[r2SCAN] CsZnGaF6 (space group P312): ρ_calc = 4.017 g/cc, mean NN distance = 2.037 angstrom, lattice constant a = 5.287 angstrom, c = 6.523 angstrom, average Ga-site bond length (6 nearest neighbors) = 1.903 angstrom
[HSE06] YMn2Sn2 (space group I4/mmm), on the lattice of YMn2Ge2 (remark: without LO-TO splitting): highest phonon wavenumber at q = 0 (without LO–TO splitting) = 281 cm⁻¹
[PBEsol] NaCa2PO (space group P4/mmm): ΔEf = -1.65 eV atom⁻¹
[r2SCAN] CaMnSn (space group P4/nmm, tetragonal): highest spin moment of any atom = 4.251 μB
[HSE06] Sr2CuO3 (space group Immm), -1.2% biaxial strain in the (001) plane (remark: without LO-TO splitting): highest phonon wavenumber at q = 0 (without LO–TO splitting) = 554 cm⁻¹
[PBEsol+SOC] TaRuAs (space group F-43m, cubic): hole effective mass (harmonic mean over directions) = 0.656 m_e
[PET-OMat-S (machine-learned potential)] BaRuAs (space group P4/nmm, tetragonal), under biaxial strain of +2% in the (001) plane: frequency of the lowest Γ-point optical mode (negative values denote imaginary frequencies) = 59.16 cm⁻¹
[HSE06] RuCd2 (space group P4/mmm) (remark: doubtful: the cells may be in different spin or electronic states, so their differences needn't come from the stated change): density of states within about 0.2 eV of the Fermi energy = 0.441 states/eV per atom
[HSE06] Ca3N2 (space group P-3m1): calculated energy band gap = 2.74 eV [measured: Ca3N2 (α, anti-bixbyite, Ia-3): band gap 1.55 eV]
[AM05] RhSn2 (space group I4/mcm, tetragonal), +2% (001) biaxial strain, out-of-plane dimension fixed: calculated energy band gap = 0.00 eV [measured: unstrained RhSn2 (C16, I4/mcm): band gap 0 eV (a metal, no gap)]
[HSE03] NaCl-type magnesium selenide: calculated Eg^dir = 3.366 eV [measured: MgSe (zincblende, F-43m): band gap 4.0 eV]
[r2SCAN] TaNb3Ni2 (space group Amm2), -1.6% biaxial strain in the (100) plane (remark: without LO-TO splitting): highest phonon wavenumber at q = 0 (without LO–TO splitting) = 263 cm⁻¹